First-principles data

SevenNet-0 (machine-learned potential) predicts that a (101̄1)-oriented intermetallic Cu₂Al₃ surface in R3̄m (7.3 Å thick) has a surface energy γ of 0.98 J/m^2.
PBE predicts that a (010)-oriented Ge₅SSeTe₃ surface in Cm (4.1 Å thick) has a surface energy γ of 0.16 J/m^2.
PBEsol predicts that the (010) surface of CrTaO4 in Cmmm (9.8 Å film) has a surface energy γ of 0.69 J/m^2.
PET-MAD-S 1.6 (machine-learned potential) predicts that a (112̄0)-oriented Pb₂SnSSe₂ surface in P3m1 (4.3 Å thick) has a surface energy γ of 0.18 J/m^2.
PBEsol gives the (0001) surface of Pt2Ga3 in P-3m1 (10.4 Å film) a surface energy γ of 1.21 J/m^2.
LDA gives a (001)-oriented Al₄SiO₈ surface in C2/m (22.3 Å thick) (remark: doubtful: it includes the strain energy of another functional's geometry) a surface energy γ of 2.44 J/m^2.
PET-OMat-S (machine-learned potential) predicts that the (010) surface of PdNiGeSi in Pmc21 (11.8 Å film) has a surface energy γ of 1.29 J/m^2.
PET-OMAD-S (machine-learned potential) predicts that the (110) surface of CoTe2 in Pa-3 (6.7 Å film) has a surface energy γ of 0.77 J/m^2.
r2SCAN gives a (110)-oriented intermetallic LiRhAl₂ surface in Fm3̄m (10.6 Å thick) (remark: doubtful: it includes the strain energy of another functional's geometry) a surface energy γ of 1.46 J/m^2.
PBE gives a (100)-oriented WMoGe₂Si₂ surface in C2/m (16.2 Å thick) a surface energy γ of 1.85 J/m^2.
MACE-MPA-0 (machine-learned potential) gives the (100) surface of HfNi2Si2 in I4/mmm (7.4 Å film) a surface energy γ of 2.05 J/m^2.
RPBE+D3 predicts that a (010)-oriented In₃P₂Sb surface in Imm2 (19.4 Å thick) (remark: doubtful: it includes the strain energy of another functional's geometry) has a surface energy γ of 0.72 J/m^2.
PBEsol predicts that a (010)-oriented ordered W₀.₅Mo₀.₅Si₂ surface in Cmmm (11.7 Å thick) has a surface energy γ of 2.71 J/m^2.
r2SCAN predicts that a (010)-oriented ordered Mg₀.₂₅Cd₀.₇₅S surface in P2₁/m (3.8 Å thick) (remark: doubtful: it includes the strain energy of another functional's geometry) has a surface energy γ of 0.58 J/m^2.
PBE predicts that a (010)-oriented Pb₂SnSe₂Te surface in Imm2 (9.3 Å thick) (remark: doubtful: it includes the strain energy of another functional's geometry) has a surface energy γ of 0.16 J/m^2.
WC gives the (112̄0) surface plane of tantalum vanadium carbide TaVC in P3m1 (4.5 Å thick) (remark: doubtful: it includes the strain energy of another functional's geometry) a surface energy γ of 3.72 J/m^2.
LDA predicts that a (010)-oriented IrPtGeSi surface in Pmc2₁ (12.2 Å thick) (remark: doubtful: it includes the strain energy of another functional's geometry) has a surface energy γ of 2.41 J/m^2.
r2SCAN predicts that a (110)-oriented rock-salt YN surface in Fm3̄m (5.1 Å thick) has a surface energy γ of 2.78 J/m^2.
LDA predicts that the (101) surface plane of copper oxide CuO in P4₂/mmc (12.6 Å thick) (remark: doubtful: it includes the strain energy of another functional's geometry) has a surface energy γ of 0.94 J/m^2.
LDA gives a (010)-oriented ordered Mg₀.₆Zn₀.₄O surface in Immm (8.5 Å thick) (remark: doubtful: the cell isn't fully relaxed) a surface energy γ of 1.10 J/m^2.
MACE-MPA-0 (machine-learned potential) predicts that the (111) surface of Cu3Ni in Pm-3m (8.2 Å film) has a surface energy γ of 1.41 J/m^2.
EAM (force field) predicts that the (101) surface of Mo2Co in I4/mcm (3.7 Å film) has a surface energy γ of 2.26 J/m^2.
PET-OMat-S (machine-learned potential) predicts that the (001) surface plane of titanium boride TiB in Pnma (9.1 Å thick) has a surface energy γ of 2.93 J/m^2.
r2SCAN predicts that a (010)-oriented ordered PtGe₀.₅Si₀.₅ surface in P2₁/m (3.6 Å thick) (remark: doubtful: it includes the strain energy of another functional's geometry) has a surface energy γ of 0.99 J/m^2.
PBE predicts that the (111) surface of Ag3Zn in Pm-3m (4.6 Å film) has a surface energy γ of 0.90 J/m^2.
vdW-DF-cx predicts that the (110) surface plane of sodium mercury oxide Na₂HgO₂ in I4/mmm (9.8 Å thick) (remark: doubtful: it includes the strain energy of another functional's geometry) has a surface energy γ of 0.49 J/m^2.
PET-OMat-S+D3(BJ) (machine-learned potential) gives the (010) surface plane of indium gallium arsenide In₅GaAs₆ in Cm (19.4 Å thick) a surface energy γ of 0.67 J/m^2.
LDA predicts that the (001) surface of Na4ZnCdS4 in I222 (5.4 Å film) (remark: doubtful: it includes the strain energy of another functional's geometry) has a surface energy γ of 0.43 J/m^2.
PBEsol predicts that the (110) surface of CdO in Fm-3m (6.7 Å film) has a surface energy γ of 1.33 J/m^2. When CdO (Fm-3m) is measured, the mean surface energy is 0.5 J/m² (rough surface enthalpy from heat of dissolution of powder, heat of solution calorimetry).
LDA gives the (010) surface plane of indium selenide InSe in Pnnm (11.1 Å thick) a surface energy γ of 0.62 J/m^2.
vdW-DF-C09 predicts that a (0001)-oriented hexagonal close-packed Ir surface (15.6 Å thick) (remark: doubtful: it includes the strain energy of another functional's geometry) has a surface energy γ of 3.13 J/m^2.
PBE gives the (010) surface of WIrO4 in Cmmm (10.1 Å film) a surface energy γ of 0.85 J/m^2.